Calculated properties

We ran DFT (r2SCAN) on AgTaO$_3$ (silver tantalate) in #161 (remark: signs depend on the cell's orientation) and found that its e15 coefficient is 5.28 C/m2, its e22 coefficient is 4.85 C/m2, its e31 coefficient is 6.61 C/m2 and its e33 coefficient is 7.78 C/m2.
When CaP (calcium monophosphide) in #187 is calculated with DFT (r2SCAN) (remark: signs depend on the cell's orientation), the e22 coefficient is -0.27 C/m2.
We ran DFT (r2SCAN) on WN$_2$ (tungsten dinitride) in #181 (remark: signs depend on the cell's orientation) and found that its e14 coefficient is 0.17 C/m2.
We ran DFT (r2SCAN) on langasite-type SNGS (remark: signs depend on the cell's orientation) and found that its e11 coefficient is -0.40 C/m2 and its e14 coefficient is 0.04 C/m2.
We ran r2SCAN and HSE06 on Nd$_3$NiAlS$_7$ in #173 (remark: signs depend on the cell's orientation) and found that its e14 coefficient is -0.04 C/m2, its e15 coefficient is 0.10 C/m2, its e31 coefficient is 0.11 C/m2 and its e33 coefficient is -1.08 C/m2.
We ran r2SCAN+U and HSE06 on Zn$_3$Mn$_9$O$_{16}$ in #115 (remark: signs depend on the cell's orientation) and found that its e15 coefficient is 0.08 C/m2 and its e31 coefficient is 0.05 C/m2.
When low-temperature germanium disulfide in #43 is calculated with r2SCAN+rVV10 and r2SCAN (remark: signs depend on the cell's orientation), the e15 coefficient is -0.03 C/m2, the e24 coefficient is -0.07 C/m2, the e31 coefficient is -0.13 C/m2, the e32 coefficient is 0.04 C/m2 and the e33 coefficient is -0.07 C/m2.
We ran DFT (r2SCAN) on ordered Sr$_{0.25}$Ca$_{0.75}$SnO$_3$ in #6 (remark: signs depend on the cell's orientation) and found that its e11 coefficient is -0.12 C/m2, its e12 coefficient is 0.07 C/m2, its e13 coefficient is -0.02 C/m2, its e15 coefficient is -0.10 C/m2, its e24 coefficient is -0.09 C/m2 and its e26 coefficient is -0.16 C/m2.
When C$_{10}$H$_{24}$BrN$_2$NaO$_5$ in #5 is calculated with r2SCAN+rVV10 and r2SCAN (remark: signs depend on the cell's orientation), the e14 coefficient is 0.08 C/m2, the e16 coefficient is 0.00 C/m2, the e21 coefficient is 0.06 C/m2, the e22 coefficient is 0.09 C/m2, the e23 coefficient is 0.19 C/m2 and the e25 coefficient is 0.08 C/m2.
When ordered Ba$_{0.75}$Sr$_{0.25}$Si$_2$O$_2$N$_2$ in #1 is calculated with DFT (r2SCAN) (remark: signs depend on the cell's orientation), the e31 coefficient is -0.02 C/m2, the e32 coefficient is 0.13 C/m2, the e33 coefficient is -0.04 C/m2, the e34 coefficient is 0.05 C/m2, the e35 coefficient is -0.04 C/m2 and the e36 coefficient is 0.00 C/m2.
When YAgS$_2$ in #156 is calculated with DFT (r2SCAN) (remark: signs depend on the cell's orientation), the e15 coefficient is 0.35 C/m2, the e22 coefficient is -0.38 C/m2, the e31 coefficient is 0.06 C/m2 and the e33 coefficient is -0.19 C/m2.
We ran r2SCAN and PBEsol+U on Ca$_2$MnAs$_2$ in #36 (remark: signs depend on the cell's orientation) and found that its e15 coefficient is -0.05 C/m2, its e24 coefficient is -0.28 C/m2, its e31 coefficient is 0.08 C/m2, its e32 coefficient is -0.37 C/m2 and its e33 coefficient is 0.51 C/m2.